{"formula": "hexagonal LaIrPt", "sg": "P-6m2, hexagonal", "xc": "r2SCAN", "minimum Ir–Pt interatomic distance [Å]": 2.52, "minimum La–Ir interatomic distance [Å]": 3.25}
{"formula": "rhombohedral Ca2Ir3Ge", "sg": "R-3m, rhombohedral", "xc": "r2SCAN", "minimum Ir–Ge interatomic distance [Å]": 2.58, "minimum Ca–Ir interatomic distance [Å]": 3.00}
{"formula": "orthorhombic Ti4PdC2", "sg": "Cmcm, orthorhombic", "xc": "r2SCAN", "minimum Ti–C interatomic distance [Å]": 2.11, "minimum Ti–Pd interatomic distance [Å]": 2.51}
{"formula": "hexagonal Ta7Fe6B8", "sg": "P6/m, hexagonal", "xc": "r2SCAN", "shortest B–B distance [Å]": 1.84, "minimum Fe–B interatomic distance [Å]": 2.17, "minimum Ta–B interatomic distance [Å]": 2.38}
{"formula": "orthorhombic BaAg2In3", "sg": "Cmcm, orthorhombic", "xc": "r2SCAN", "minimum Ag–In interatomic distance [Å]": 2.79, "shortest In–In distance [Å]": 2.94, "minimum Ba–In interatomic distance [Å]": 3.65}
{"formula": "orthorhombic ordered K1.5Na1.5NO4", "sg": "Pbcn, orthorhombic", "xc": "r2SCAN", "minimum N–O interatomic distance [Å]": 1.38, "minimum Na–O interatomic distance [Å]": 2.30, "minimum K–O interatomic distance [Å]": 2.59}
{"formula": "triclinic C12H14Br2N2O4Zn", "sg": "P-1, triclinic", "xc": "r2SCAN+rVV10", "minimum H–C interatomic distance [Å]": 1.08, "minimum C–O interatomic distance [Å]": 1.33, "minimum N–O interatomic distance [Å]": 1.34, "minimum Zn–O interatomic distance [Å]": 1.98, "minimum Zn–Br interatomic distance [Å]": 2.34}
{"formula": "tetragonal Ni2PdPtSi2", "sg": "P4mm, tetragonal", "xc": "r2SCAN", "minimum Ni–Si interatomic distance [Å]": 2.29, "minimum Pd–Si interatomic distance [Å]": 2.36, "minimum Pt–Si interatomic distance [Å]": 2.37}
{"formula": "tetragonal SrPd2GeP", "sg": "I4mm, tetragonal", "xc": "r2SCAN", "minimum Ge–P interatomic distance [Å]": 2.44, "minimum Pd–P interatomic distance [Å]": 2.49, "minimum Sr–Pd interatomic distance [Å]": 3.26}
{"formula": "orthorhombic SrHfCu10", "sg": "Pmmm, orthorhombic", "xc": "r2SCAN", "shortest Cu–Cu distance [Å]": 2.40, "minimum Hf–Cu interatomic distance [Å]": 2.75, "minimum Sr–Cu interatomic distance [Å]": 2.97}
{"formula": "tetragonal MnFe3", "sg": "P4/mmm, tetragonal", "xc": "r2SCAN", "shortest Fe–Fe distance [Å]": 2.48, "minimum Mn–Fe interatomic distance [Å]": 2.54}
{"formula": "orthorhombic silver hexathiohypodiphosphate", "sg": "P212121, orthorhombic", "xc": "r2SCAN", "minimum P–S interatomic distance [Å]": 2.01, "minimum Ag–S interatomic distance [Å]": 2.52}
{"formula": "orthorhombic Ir2InB2", "sg": "Fddd, orthorhombic", "xc": "r2SCAN", "minimum Ir–B interatomic distance [Å]": 2.08, "minimum Ir–In interatomic distance [Å]": 2.87}
{"formula": "monoclinic HfZr2NiPd3As4", "sg": "Pm, monoclinic", "xc": "r2SCAN", "minimum Ni–As interatomic distance [Å]": 2.42, "minimum Pd–As interatomic distance [Å]": 2.49, "minimum Zr–As interatomic distance [Å]": 2.61, "minimum Hf–As interatomic distance [Å]": 2.72}
{"formula": "Na3Mg2WO6", "sg": "C2/m", "xc": "r2SCAN+U", "minimum W–O interatomic distance [Å]": 1.94, "minimum Mg–O interatomic distance [Å]": 2.09, "minimum Na–O interatomic distance [Å]": 2.34}
{"formula": "monoclinic LiCd3PS6", "sg": "Cc, monoclinic", "xc": "r2SCAN", "minimum P–S interatomic distance [Å]": 2.04, "minimum Li–S interatomic distance [Å]": 2.42, "minimum Cd–S interatomic distance [Å]": 2.48}
{"formula": "Zr2CuAs", "sg": "Amm2", "xc": "r2SCAN", "minimum Cu–As interatomic distance [Å]": 2.44, "minimum Zr–Cu interatomic distance [Å]": 2.76}
{"formula": "monoclinic CuSiF6·4H2O", "sg": "P21/c, monoclinic", "xc": "r2SCAN+U+rVV10", "minimum H–O interatomic distance [Å]": 0.97, "minimum H–F interatomic distance [Å]": 1.61, "minimum Si–F interatomic distance [Å]": 1.69, "minimum Cu–O interatomic distance [Å]": 1.97}
{"formula": "Tl2Sc2SnSe6", "sg": "C2/m", "xc": "r2SCAN+rVV10", "minimum Sn–Se interatomic distance [Å]": 2.70, "minimum Sc–Se interatomic distance [Å]": 2.71, "minimum Tl–Se interatomic distance [Å]": 3.24}
{"formula": "orthorhombic ordered NaBr0.8Cl0.2", "sg": "Immm, orthorhombic", "xc": "r2SCAN+rVV10", "minimum Na–Cl interatomic distance [Å]": 2.83, "minimum Na–Br interatomic distance [Å]": 2.90}
{"formula": "tetragonal Ca6AgIn2", "sg": "P42/mnm, tetragonal", "xc": "r2SCAN", "minimum Ca–Ag interatomic distance [Å]": 3.11, "minimum Ca–In interatomic distance [Å]": 3.30}
{"formula": "CrNi14Rh", "sg": "Amm2", "xc": "r2SCAN", "shortest Ni–Ni distance [Å]": 2.45, "minimum Cr–Ni interatomic distance [Å]": 2.48, "minimum Cr–Rh interatomic distance [Å]": 2.48}
{"formula": "orthorhombic LaTa2N4", "sg": "Cmcm, orthorhombic", "xc": "r2SCAN", "minimum Ta–N interatomic distance [Å]": 2.04, "minimum La–N interatomic distance [Å]": 2.53}
{"formula": "triclinic TlCoFeF6", "sg": "P-1, triclinic", "xc": "r2SCAN+U", "minimum Fe–F interatomic distance [Å]": 1.92, "minimum Co–F interatomic distance [Å]": 1.99, "minimum Tl–F interatomic distance [Å]": 2.63}